| formula | case | functional | remark | ionization energy of occupied level 9, counted from the highest, degenerate levels grouped [eV] | ionization energy of occupied level 10, counted from the highest, degenerate levels grouped [eV] | ionization energy of occupied level 11, counted from the highest, degenerate levels grouped [eV] |
|---|---|---|---|---|---|---|
| gaseous BF3(NH3) | name: amminetrifluoroboron | G0W0@ωB97X-D3(BJ)//ωB97X-D3(BJ) | not checked against measurements | 30.9 | 36.2 | 37.4 |